Crystal	System	Theory	Remark	Result
gaseous Mo(NMe2)4⁺	doublet, cation of: tetrakis(dimethylamido)molybdenum	ωB97X-D3(BJ)	-	E_ZPE 9.019 eV
gaseous Hf(NMe2)3(NEtMe)⁻	doublet, anion of: tris(dimethylamido)(ethylmethylamido)hafnium	ωB97X-D3(BJ)	the ion is at best metastable	E_ZPE 9.589 eV
gaseous SeI4	name: selenium tetraiodide	ωB97X-D3(BJ)	-	E_ZPE 0.076 eV; min. harmonic vib. freq. 42 cm⁻¹; max. harmonic vib. freq. 282 cm⁻¹
gaseous SnCl3(OSiMe3)⁻	doublet, anion of: trichloro(trimethylsiloxo)tin	ωB97X-D3(BJ)	-	E_ZPE 3.222 eV
gaseous Si(nPr)(OMe)2⁺	singlet, cation of: dimethoxo(propyl)silicon	ωB97X-D3(BJ)	-	E_ZPE 4.952 eV
gaseous Ga(SH)3⁻	doublet, anion of: tris(sulfanyl)gallium	ωB97X-D3(BJ)	-	E_ZPE 0.738 eV; min. harmonic vib. freq. 76 cm⁻¹; max. harmonic vib. freq. 2748 cm⁻¹
gaseous NbOCl3	name: trichlorooxoniobium	ωB97X-D3(BJ)	-	E_ZPE 0.201 eV; min. harmonic vib. freq. 107 cm⁻¹; max. harmonic vib. freq. 1090 cm⁻¹
gaseous GaO(OH)⁻	doublet, anion of: hydroxooxogallium	ωB97X-D3(BJ)	-	E_ZPE 0.399 eV
gaseous Hf(OtBu)3	name: tris(tert-butoxo)hafnium	ωB97X-D3(BJ)	-	E_ZPE 10.277 eV
gaseous SOF2	name: thionyl fluoride	ωB97X-D3(BJ)	-	E_ZPE 0.266 eV
gaseous H2NO	name: aminoxyl radical	ωB97X-D3(BJ)	-	E_ZPE 0.728 eV
gaseous HfCl3(OtBu)⁺	doublet, cation of: (tert-butoxo)trichlorohafnium	ωB97X-D3(BJ)	-	E_ZPE 3.453 eV
gaseous Si(OMe)2⁺	doublet, cation of: dimethoxosilicon	ωB97X-D3(BJ)	-	E_ZPE 2.330 eV
gaseous AlCl2(dmae)⁻	doublet, anion of: dichloro(2-dimethylaminoethoxo)aluminium	ωB97X-D3(BJ)	the ion is at best metastable	E_ZPE 4.027 eV
gaseous TeMe(vinyl)	name: methyl(vinyl)tellurium	ωB97X-D3(BJ)	-	E_ZPE 2.165 eV
gaseous AsO2Cl⁺	doublet, cation of: chlorodioxoarsenic	ωB97X-D3(BJ)	-	E_ZPE 0.188 eV